First-principles data

## CH2C(O)NC adsorbed on Ru(10-15)
r²SCAN+rVV10//rev-vdW-DF2 results
remark: the same calculation in rev-vdW-DF2 missed its lab check
energy of formation from CH4(g), NH3(g), H2O(g) and H2(g): 3.25 eV

## gas-phase dissociative ionization e⁻ + InCl2(OtBu) → InCl2⁺ + OtBu + 2 e⁻
r²SCAN-D4//ωB97X-D3(BJ) results
remark: not checked against measurements
reaction threshold energy from thermochemistry at 0 K: 11.06 eV

## zircon (ZrSiO4), Zr monovacancy (VZr), charge -3, spin 1/2, about Cs symmetry, nucleus: Zr with 8 O at 2.13 to 2.28 Å, 4.59 Å from the atom with the most spin
r²SCAN on HSE06 geometries results
remark: this charge is never the stable one; the state is in doubt; the isotropic part is numerically unsure by about 3 MHz; the isotropic part lacks core polarization; in a test radical the isotropic part was over 25% off the all-electron value
isotropic component of the ⁹¹Zr hyperfine tensor: 0.82 MHz

## Ir(111), with a quarter layer of O in fcc hollows (2×2), surface O atom (bonded to H, and to Si of the adsorbate; 2.0 Å above the adsorbate-free surface's top heavy atom) beside reacted SiH2I2 (split into HISi (on Ir and O), OH (with O from the slab, with no bond to the surface) and I (on Ir)), coverage 0.98 per nm²
r²SCAN ΔSCF on r²SCAN+rVV10 geometries results
remark: its lab check passed, but had no case like this; other products may be lower
E_B(O 1s) (E_F = 0, calibrated to one experimental line): 531.49 eV

## gas-phase ligand exchange Cu(dmap)2 + Si2H6 → CuH(dmap) + CH3N(CH3)CH2CH(CH3)OSiH2SiH3, dmap: 1-dimethylamino-2-propoxide
r²SCAN-D4//ωB97X-D3(BJ) results
remark: not checked against measurements; the saddle lies below the separated products
activation enthalpy ΔH‡ at 298 K for the doublet pathway from isolated reactants: 12.4 kJ/mol

## the reaction CH3CH* → CH3* + CH* on Al-terminated RuAl(100)
harmonic transition-state theory on RPBE//rev-vdW-DF2 results
log10 of the forward rate constant in s⁻¹ at 200 °C: -4.2
log10 of the forward rate constant in s⁻¹ at 300 °C: -1.1
log10 of the forward rate constant in s⁻¹ at 400 °C: 1.0
log10 of the reverse rate constant in s⁻¹ at 300 °C, per site at unit coverages: -2.0

## loss of one H atom from adsorbed CH2CHC(O)CHCCHC to the Ni(111) surface, leaving CHCHC(O)CHCCHC* and H*
harmonic transition-state theory on RPBE//rev-vdW-DF2 results
log10 of the forward rate constant in s⁻¹ at 200 °C: 3.8
log10 of the forward rate constant in s⁻¹ at 300 °C: 5.4
log10 of the forward rate constant in s⁻¹ at 400 °C: 6.6
log10 of the reverse rate constant in s⁻¹ at 300 °C, per site at unit coverages: 6.2

## monoclinic (P21/c) HfO2 with Si on 12.5% of the cation sites, with the dopants filling adjacent cation planes in turn, normal to the polar phase's b axis, stress-free, Hf28Si4O64 cell
r²SCAN results
remark: the monoclinic phase is strongly distorted
direction-averaged clamped-strain static permittivity: 17.9
smallest principal value of ε_r^S (static): 15.0
intermediate principal static dielectric constant (strain-clamped): 18.0
largest principal static ε_r at constant strain: 20.8

## reaction CH3CHCH2* + O* → CH2CHCH2* + OH* on the Cu(111) surface
harmonic transition-state theory on optB88-vdW//rev-vdW-DF2 results
remark: the same calculation in rev-vdW-DF2 missed its lab check on barriers; a lower minimum lies just before the saddle
log10 of the forward rate coefficient in s⁻¹ per surface site at 200 °C, for unit coverages of the reactants: 8.8
log10 of the forward rate coefficient in s⁻¹ per surface site at 300 °C, for unit coverages of the reactants: 9.4
log10 of the forward rate coefficient in s⁻¹ per surface site at 400 °C, for unit coverages of the reactants: 9.9

## gas-phase reaction CoCl2(OMe2) → CoCl2 + Me2O
a collision-limit estimate on r²SCAN-D4//PBE0-D3(BJ) results
remark: not checked against measurements
log10 of an upper bound on the high-pressure rate constant in s⁻¹ at 200 °C: 8.4
log10 of an upper bound on the high-pressure rate constant in s⁻¹ at 300 °C: 9.8
log10 of an upper bound on the high-pressure rate constant in s⁻¹ at 400 °C: 10.8

## Si40C44H60 model of a-SiC:H at 42 at% H, reaction Si-H + HCl → Si-Cl + H2 of one molecule with one Si-H bond, at one 1.49 Å bond picked for a low transition state and for a low product, with the attacked Si bonded to 1 H and 3 C, and the leaving H to 1 Si, in the product
r²SCAN+rVV10 results
remark: the glass is a bond-switching model
Si–Cl_mol distance at the attacked Si: 2.10 Å

## solid Co(C6H12N3S2)3 (C6H12N3S2 has SMILES CN(C)C(=S)N=C([S-])N(C)C), molecular crystal, space group Pca21, 4 formula units per primitive cell
rev-vdW-DF2 results
density: 1.531 g/cm^3
shortest lattice parameter: 13.473 Å
second largest of the lattice parameters a, b and c: 13.802 Å
largest unit cell dimension: 14.695 Å
lowest zone-centre optical phonon wavenumber: 9 cm-1